{"compound": "3R-MoS2", "space_group": "R3m", "system": "Ba on Mo's site", "method": "r²SCAN+rVV10", "remark": "this charge state isn't settled", "distance from the Ba atom to its nearest neighbour, S (charge -3) [Å]": 2.72, "displacement of the Ba atom from the lattice site (charge -3) [Å]": 0.48}